When Ti substituting for Y in gamma-Y2Si2O7 [P21/c] (1 in 8) is calculated with HSE06 hybrid DFT (remark: doubtful), the theoretical max. energy gap near EF is 3.272 eV.